Calculated properties

Pt2Si3 in No. 194 (ε_[11-20] = +0.5%, uniaxial) was studied in r2SCAN meta-GGA, where its density of states within about 0.2 eV of the Fermi level equals 0.253 states/eV per atom, its energy relative to the unstrained cell equals 0.125 meV/atom and its uniaxial stress, positive in tension equals 0.546 GPa.